Simulation summary

Crystal & Space group & Functional & Result \\
\hline
Ga$_4$P$_3$Bi & P-43m & DFT-r2SCAN & density 5.298 g/cm³; mean distance to the nearest neighbour 2.433 Å; lattice constant a 5.668 Å; mean distance from the Bi site to its 4 nearest neighbours 2.604 Å \\
CuSn$_2$ & Fm-3m & DFT-PBEsol & density 7.662 g/cm³; mean distance to the nearest neighbour 2.767 Å; lattice constant a 6.390 Å; mean distance from the Cu site to its 8 nearest neighbours 2.767 Å \\